Computed values

transition-state theory on optB88-vdW//r2SCAN+rVV10 (no better than guessing on published processes) run on clean Mo(110) vs. a-Si3N4 bearing 4.3 NH2/nm² and 4.3 NH/nm², initial uptake of MoO2Cl2 after the inhibitor benzotriazole (100 Pa; a full layer wherever it stays), 10 Pa precursor partial pressure (remark: r2SCAN+rVV10 missed its lab check on sticking probabilities; first steps on ideal surfaces, not a film's selectivity; one patch of a glass that a learned potential made; the limits are for a further step that takes 1 s or no time; the slab has a lower form; this approach missed its lab check on selectivity; uptake on Mo(110) may be too high; uptake on Si3N4 may be too high) finished: lower limit of the common logarithm of the Mo(110)-to-Si3N4 uptake-rate ratio at 250 °C = 10.8, lower limit of the common logarithm of the Mo(110)-to-Si3N4 uptake-rate ratio at 400 °C = 9.4, lower limit of the common logarithm of the Mo(110)-to-Si3N4 uptake-rate ratio at 550 °C = 4.3, orders of magnitude by which uptake on Mo(110) is faster than on Si3N4 at 250 °C, upper limit = 13.0, orders of magnitude by which uptake on Mo(110) is faster than on Si3N4 at 400 °C, upper limit = 11.1, orders of magnitude by which uptake on Mo(110) is faster than on Si3N4 at 550 °C, upper limit = 9.9